DFT results

- (110)-oriented AgAuIn surface (I4mm), 11.2-Å-thick slab: DFT-LDA vacuum work function 4.49 eV